First-principles data

PBE0-D3(BJ)/SMD//B3LYP-D4 predicts that Si–N bond cleavage by F⁻ in the silicon nitride cluster model Si(OH)₃-NH₂ in aqueous solution (3 further explicit waters, etchant at 1 mol/L, an alternative to the lowest path found, associative path) (remark: this method missed its lab check; ωB97M-V's Si-N barriers are far below those from measured etch rates) has an activation free energy at 25 °C (largest rise from the reactants or any earlier minimum) of 64.2 kJ mol⁻¹.